First-principles data

We ran r2SCAN+rVV10 on a surface Mo atom (bonded to H and 10 Mo, and to Si of the adsorbate; level with the adsorbate-free surface's top heavy atom; one of 2 alike) beside intact adsorbed SiH2(NHtBu)2 on bare Mo(110) (coverage 0.65 per nm²) (remark: at best metastable, as a reacted form is lower) and found that its r(Mo-H) is 1.83 Å, its smallest bond length d(Mo–Mo) is 2.65 Å, its maximum bond distance r_max(Mo–Mo) is 3.21 Å and its d(Mo–Si_ads) is 2.49 Å.